DFT results

cinnabar-type HgSe
functional: r²SCAN+rVV10
frequency of the lowest-lying optic mode at the zone centre: 30 1/cm
wavenumber of the highest vibrational mode at the Brillouin zone center with TO–LO splitting: 231 1/cm

ScNbNi2P16 (P312, trigonal)
functional: r2SCAN meta-GGA
frequency of the lowest-lying optic mode at the zone centre: 140 1/cm
highest zone-centre vibrational wavenumber excluding the longitudinal-optical (LO) shift: 447 1/cm

tetragonal BiOCl (P4/nmm)
functional: r²SCAN+D4
frequency of the lowest-lying optic mode at the zone centre: 68 1/cm
wavenumber of the highest vibrational mode at the Brillouin zone center with TO–LO splitting: 541 1/cm
lowest principal static relative permittivity: 11.23

BaLa2Se4 (I-42d, tetragonal)
functional: r²SCAN+rVV10
frequency of the lowest-lying optic mode at the zone centre: 71 1/cm
wavenumber of the highest vibrational mode at the Brillouin zone center with TO–LO splitting: 210 1/cm

BaCaCdSb2 (Cmc21, orthorhombic)
functional: r²SCAN+rVV10
frequency of the lowest-lying optic mode at the zone centre: 52 1/cm
wavenumber of the highest vibrational mode at the Brillouin zone center with TO–LO splitting: 219 1/cm

LiBaBr3 (Ama2, orthorhombic)
functional: r²SCAN+rVV10
frequency of the lowest-lying optic mode at the zone centre: 50 1/cm
wavenumber of the highest vibrational mode at the Brillouin zone center with TO–LO splitting: 317 1/cm
mean wavenumber of the polar vibrational modes: 104 1/cm

SrCaAs2 (P-62m, hexagonal)
functional: r²SCAN+rVV10
frequency of the lowest-lying optic mode at the zone centre: 92 1/cm
wavenumber of the highest vibrational mode at the Brillouin zone center with TO–LO splitting: 240 1/cm

LaBiO2Te (Cmcm, orthorhombic)
functional: r²SCAN+rVV10
frequency of the lowest-lying optic mode at the zone centre: 65 1/cm
wavenumber of the highest vibrational mode at the Brillouin zone center with TO–LO splitting: 504 1/cm
mean wavenumber of the polar vibrational modes: 90 1/cm

chalcopyrite ZnSiAs2
functional: r²SCAN+rVV10
frequency of the lowest-lying optic mode at the zone centre: 79 1/cm
wavenumber of the highest vibrational mode at the Brillouin zone center with TO–LO splitting: 412 1/cm

K2PdSeS (C2/m, monoclinic)
functional: r²SCAN+rVV10
frequency of the lowest-lying optic mode at the zone centre: 65 1/cm
wavenumber of the highest vibrational mode at the Brillouin zone center with TO–LO splitting: 321 1/cm

GeI3F (R3m, rhombohedral)
functional: r²SCAN+rVV10
frequency of the lowest-lying optic mode at the zone centre: 24 1/cm
wavenumber of the highest vibrational mode at the Brillouin zone center with TO–LO splitting: 658 1/cm
mean wavenumber of the polar vibrational modes: 98 1/cm

Li3AuTe2 (R-3c, rhombohedral)
functional: r²SCAN+rVV10
frequency of the lowest-lying optic mode at the zone centre: 37 1/cm
wavenumber of the highest vibrational mode at the Brillouin zone center with TO–LO splitting: 330 1/cm